1. MgIn₂SnAs₄ (I-42m), +1% biaxial strain in the (001) plane: HSE06 hybrid DFT theoretical band gap 0.74 eV
2. AgNiIn2Bi2 (F222): rev-vdW-DF2 electronic density of states near the Fermi level (within about 0.2 eV) 0.487 states/eV per atom
3. ordered Hf₀.₂₅Zr₀.₇₅O₂ (C222): PBEsol+U (remark: doubtful) orientationally averaged effective hole mass (harmonic average) 1.163 mₑ
4. MgPt6Zn (Fm-3m): SG4 lowest zone-center optical phonon frequency (negative if imaginary) 73.83 cm⁻¹
5. Sr₃OTe₂ (P-3m1): mBEEF formation energy per atom -2.05 eV/atom
6. CdHg₂Te₂Se (Cmc2₁): GAM G_Hill 11.76 GPa, Young's modulus (Voigt–Reuss–Hill average) 31.13 GPa, ω_max(Γ) of the simulation cell 150.3 cm⁻¹, Poisson's ratio νH in the Hill approximation 0.323, polycrystalline P-wave velocity 2.658 km s⁻¹, isotropic aggregate VS 1.359 km s⁻¹
7. SrCa2S3 (P-3m1): MACE-MPA-0+D3(BJ) (machine-learned potential) (remark: without LO-TO splitting) maximum zone-center phonon frequency (no LO-TO splitting) 313 cm⁻¹
8. BeCd₂ZnTe₄ (R3m): r2SCAN meta-GGA (remark: doubtful) c-axis lattice thermal conductivity at 300 K 2.727 W/(m·K)
9. Ti₂AlC (R-3m): PET-OMat-S (machine-learned potential) formation energy per atom -0.70 eV/atom
10. MgB₂SeS₃ (Cm), +2.25% biaxial strain in the (100) plane, other dimensions held: DFT-LDA theoretical smallest direct gap 1.954 eV
11. La₃LuSe₄F₄ (Imm2): r2SCAN meta-GGA (remark: doubtful) effective mass of electrons 3.29 mₑ
12. WGaS₄ (C2/m): SevenNet-0 (machine-learned potential) Debye temperature ΘD from the average sound velocity 282.8 K